Compound; System; Method; Remark; Result
amorphous InGaZnO4 (cooled at 3 K/ps); O atom (bonded to 2 In and 1 Zn at 1.86 to 2.09 Å), defect-free, quenched sample 1; r²SCAN with semicore states; "such values missed their lab check; a learned potential made the glass"; oxygen-17 quadrupolar coupling C_Q 5.12 MHz
free-standing InSe monolayer with an Sb adatom; -; dielectric-dependent range-separated hybrid r²SCAN; -; "lowest-energy charge state for a mid-gap Fermi level 1 e; highest stable charge state 1 e; smallest stable q (signed) -1 e"